Calculated properties

With DFT (PBEsol), we obtain for a neutral oxygen interstitial defect in CaAg₂Cu₉ intermetallic (C2/m) (36-atom cell) a N(E) within ~0.4 eV of E_F of 0.309 states/eV per atom.
With r2SCAN meta-GGA, we obtain for a platinum-for-iron substitution (site 4 of 4) in Fe₇Co₅Ni₂ intermetallic (P4/mmm) (14.3% Pt) a change in cell volume per atom of 1.639 %.